DFT results

formula  symmetry  theory  F_vib including zero-point energy at 50 K [meV per atom]  F_vib including zero-point energy at 100 K [meV per atom]  F_vib including zero-point energy at 200 K [meV per atom]  F_vib including zero-point energy at 298 K [meV per atom]  F_vib including zero-point energy at 600 K [meV per atom]  F_vib including zero-point energy at 1000 K [meV per atom]
SrCaMgBi2  No. 36  r²SCAN+rVV10  21  14  -14  -53  -217  -495
C16H12MnN8  No. 15  r²SCAN+rVV10  194  192  185  175  121  12
SrSi2B2O8  Pnma  r2SCAN  107  106  100  90  29  -100
RbAuBr2Cl2  No. 15  r²SCAN+rVV10  21  13  -16  -57  -227  -511
C6H6LiNO4  No. 14  r²SCAN+rVV10  190  189  184  174  125  20
AgAuAl2O4  No. 187  r2SCAN  72  70  62  46  -35  -198
trigonal LaF3  -  r2SCAN  43  40  26  3  -111  -319
La3MoO6  No. 148  r²SCAN+U  51  49  37  17  -85  -278
Cr3B4  No. 71  r2SCAN  89  88  84  74  11  -125
EuTl2  No. 194  r2SCAN  10  -2  -41  -92  -295  -624
Ni2PtS6  No. 12  r²SCAN+rVV10  48  46  35  15  -86  -279
Ba2Zn2Bi2O  No. 194  r²SCAN+rVV10  23  17  -10  -48  -207  -479
Cu2MoO5  No. 12  r2SCAN  65  63  51  31  -65  -247
Cs2AgCl3  No. 62  r²SCAN+rVV10  16  7  -25  -70  -251  -550
MgCrO4  No. 63  r2SCAN  81  80  72  58  -19  -174
Ag3In2(PO4)3  No. 15  r2SCAN  77  74  61  42  -53  -231